First-principles data

DFT (PBE) run on TiPtSn [F-43m], on the lattice of TiPtGe finished: mean distance to the nearest neighbour = 2.592 Å, mean distance from the Sn site to its 4 nearest neighbours = 2.592 Å
DFT (PBE) run on MnFePd [Cm] finished: formation energy = 0.08 eV per atom
DFT (PBE) run on orthorhombic ZrNiSi2 [No. 31], (100)-plane biaxial strain: -0.75% finished: volume = 14.4 Å³ per atom
DFT (r2SCAN) run on tetragonal TiCoNiAl [No. 99] finished: volume = 12.4 Å³ per atom
AM05 run on monoclinic Rb12IClBr10 [No. 12], under 4.5 GPa pressure finished: electron effective mass = 0.30 electron masses
DFT (r2SCAN) run on cubic ordered Mg0.5Hg0.5In2S4 [No. 216] finished: hole mass (harmonic mean over directions) = 1.202 m_e
vdW-DF-cx run on sphalerite (ZnS) finished: energy relative to the P63mc structure = 0.09 meV/atom
PET-MAD-S 1.6 (machine-learned potential) run on monoclinic GeSi2N4 [No. 6] finished: volume = 11.0 Å³ per atom